Formula & Case & Functional & Remark & ²⁷Al isotropic hyperfine coupling constant [MHz] & ²⁷Al anisotropic hyperfine constant b (A∥ = a + 2b) [MHz] \\
\hline
alpha-aluminum oxide & Zr–Zr defect pair (Zr$_\text{Al}$–Zr$_\text{Al}$), charge -1, spin 1/2, about Ci symmetry, nucleus: Al with 6 O at 1.85 to 2.00 Å, 3.55 Å from the atom with the most spin, mean of 2 alike & DD-PBE0 on HSE06 geometries & the isotropic part lacks core polarization & 6.84 & 0.53 \\
w-aluminum nitride & Co substitutional on Al (Co$_\text{Al}$), charge +1, spin 5/2, about C3v symmetry, nucleus: Al with 4 N at 1.88 to 1.92 Å, 3.1 Å from the atom with the most spin, mean of 3 alike & HSE06 hybrid DFT & the isotropic part lacks core polarization & -0.47 & 0.85 \\